Within LAK on r²SCAN geometries, an In atom (bonded to 5 O and 1 H; to 6 O without the defect; 1.96 Å from the defect) at an O vacancy holding one H (charge +1; as H on metal; the missing O was bonded to 2 Ga and 1 Zn; nearest metals Ga at 1.8 Å, Ga at 2.0 Å, Zn at 2.7 Å, Zn at 2.9 Å and Zn at 3.2 Å) in amorphous InGaZnO4 cooled from the melt at 3 K/ps (remark: such values missed their lab check, which had only other elements; a learned potential made the glass) is found to have an indium-115 quadrupolar coupling C_Q of -154 MHz. An In atom (bonded to 4 O at 2.01 to 2.08 Å) in amorphous indium gallium zinc oxide with an atomic ratio of In:Ga:Zn = 1:3:2 (sample 7, generated by quenching, no defect introduced) was studied in LAK on r²SCAN geometries (remark: such values missed their lab check, which had only other elements; a learned potential made the glass), where its indium-115 quadrupolar coupling C_Q equals -206 MHz. Within HSE06 on r²SCAN geometries, an In atom (bonded to 6 O; 2.38 Å from the defect) at interstitial H (charge -1; as a hydroxyl; nearest metals Ga at 2.3 Å, In at 2.4 Å, Zn at 2.7 Å, In at 2.7 Å and Zn at 2.8 Å) in amorphous indium gallium zinc oxide with an atomic ratio of In:Ga:Zn = 2:1:2 (remark: such values missed their lab check, which had only other elements; a learned potential made the glass; it may ionize in a larger cell; metals trap two of the electrons, and in HSE06 such forms are almost never as stable as charge +1) is found to have an indium-115 quadrupolar coupling C_Q of 246 MHz. Within HSE06 on r²SCAN geometries, an In atom (bonded to 6 O; 3.60 Å from the defect) at an O vacancy (charge +2; the missing O was bonded to 3 In; nearest metals In at 2.2 Å, In at 2.4 Å, In at 2.6 Å, In at 3.2 Å and In at 3.6 Å) in In2O3 in the amorphous state (remark: such values missed their lab check, which had only other elements; a learned potential made the glass) is found to have an indium-115 quadrupolar coupling C_Q of 230 MHz. Within r2SCAN meta-GGA, an In atom (bonded to 6 O at 2.06 to 2.42 Å) in amorphous indium gallium zinc oxide with an atomic ratio of In:Ga:Zn = 3:1:2 (sample 1, generated by quenching, no defect introduced) (remark: such values missed their lab check, which had only other elements; a learned potential made the glass) is found to have an indium-115 quadrupolar coupling C_Q of -228 MHz and an asymmetry parameter of the nuclear quadrupole interaction of 0.45. An In atom (bonded to 7 O; 3.99 Å from the defect) at interstitial H (charge +1; as a hydroxyl; nearest metals Zn at 2.2 Å, In at 2.6 Å, In at 2.7 Å, In at 2.8 Å and In at 2.9 Å) in amorphous In-Ga-Zn oxide (In:Ga:Zn = 10:1:1) was studied in r2SCAN meta-GGA (remark: such values missed their lab check, which had only other elements; a learned potential made the glass), where its indium-115 quadrupolar coupling C_Q equals -116 MHz and its asymmetry parameter of the nuclear quadrupole interaction equals 0.65. An In atom (bonded to 5 O at 2.08 to 2.24 Å) in amorphous In-Ga oxide (In:Ga = 3:1) (defect-free, quenched sample 3) was studied in HSE06 on r²SCAN geometries (remark: such values missed their lab check, which had only other elements; a learned potential made the glass), where its indium-115 quadrupolar coupling C_Q equals -207 MHz. An In atom (bonded to 5 O at 2.07 to 2.32 Å) in amorphous indium gallium zinc oxide with an atomic ratio of In:Ga:Zn = 3:1:1 (sample 2, generated by quenching, no defect introduced) was studied in r²SCAN with semicore states (remark: such values missed their lab check, which had only other elements; a learned potential made the glass), where its indium-115 quadrupolar coupling C_Q equals 227 MHz. Within r2SCAN meta-GGA, an In atom (bonded to 6 O at 2.09 to 2.47 Å) in amorphous indium gallium zinc oxide with an atomic ratio of In:Ga:Zn = 5:1:3 (sample 2, generated by quenching, no defect introduced) (remark: such values missed their lab check, which had only other elements; a learned potential made the glass) is found to have an indium-115 quadrupolar coupling C_Q of -178 MHz and an asymmetry parameter of the nuclear quadrupole interaction of 0.68. An In atom (bonded to 6 O at 2.03 to 2.41 Å) in amorphous indium-gallium oxide (1:1 In:Ga) (sample 4, generated by quenching, no defect introduced) was studied in HSE06 on r²SCAN geometries (remark: such values missed their lab check, which had only other elements; a learned potential made the glass), where its indium-115 quadrupolar coupling C_Q equals -416 MHz. Within HSE06 on r²SCAN geometries, an In atom (bonded to 5 O; 3.34 Å from the defect) at an O vacancy (charge +2; the missing O was bonded to 1 In and 3 Zn; nearest metals Zn at 2.0 Å, Zn at 2.0 Å, Zn at 2.3 Å, In at 2.7 Å and In at 3.3 Å) in amorphous indium-zinc oxide (2:1 In:Zn) (remark: such values missed their lab check, which had only other elements; a learned potential made the glass) is found to have an indium-115 quadrupolar coupling C_Q of 205 MHz. Within LAK on r²SCAN geometries, an In atom (bonded to 5 O; to 6 O without the defect; 2.36 Å from the defect) at an O vacancy (charge +2; the missing O was bonded to 3 In and 1 Zn; nearest metals In at 2.3 Å, In at 2.4 Å, In at 2.4 Å, Zn at 2.7 Å and Ga at 3.6 Å) in amorphous indium gallium zinc oxide with an atomic ratio of In:Ga:Zn = 4:1:1 (remark: such values missed their lab check, which had only other elements; a learned potential made the glass; includes a lasting rearrangement of the glass) is found to have an indium-115 quadrupolar coupling C_Q of -279 MHz. An In atom (bonded to 5 O; to 6 O without the defect; 2.51 Å from the defect) (the higher in coupling of 2 such) at an O vacancy (charge +2; the missing O was bonded to 3 In and 2 Zn; nearest metals In at 2.5 Å, In at 2.5 Å, Zn at 2.5 Å, In at 2.6 Å and Zn at 2.7 Å) in amorphous In-Zn oxide (In:Zn = 1:5) was studied in r2SCAN meta-GGA (remark: such values missed their lab check, which had only other elements; a learned potential made the glass), where its indium-115 quadrupolar coupling C_Q equals 181 MHz and its asymmetry parameter of the nuclear quadrupole interaction equals 0.17. An In atom (bonded to 5 O at 2.04 to 2.24 Å) in amorphous indium gallium zinc oxide with an atomic ratio of In:Ga:Zn = 5:1:6 (sample 3, generated by quenching, no defect introduced) was studied in r2SCAN meta-GGA (remark: such values missed their lab check, which had only other elements; a learned potential made the glass), where its indium-115 quadrupolar coupling C_Q equals -145 MHz and its asymmetry parameter of the nuclear quadrupole interaction equals 0.76. Within r²SCAN with semicore states, an In atom (bonded to 6 O at 2.06 to 2.38 Å) in amorphous In-Zn oxide (In:Zn = 1:1) (defect-free, quenched sample 1) (remark: such values missed their lab check, which had only other elements; a learned potential made the glass; the sign means little, as η is near 1) is found to have an indium-115 quadrupolar coupling C_Q of -78 MHz. Within LAK on r²SCAN geometries, an In atom (bonded to 5 O; 3.83 Å from the defect) at an O vacancy holding two H (charge +2; as one H on metal and a hydroxyl; the missing O was bonded to 3 In and 1 Zn; nearest metals Zn at 1.9 Å, In at 2.0 Å, In at 2.3 Å, In at 2.9 Å and Zn at 3.7 Å) in amorphous indium gallium zinc oxide with an atomic ratio of In:Ga:Zn = 1:1:2 (remark: such values missed their lab check, which had only other elements; a learned potential made the glass) is found to have an indium-115 quadrupolar coupling C_Q of 177 MHz.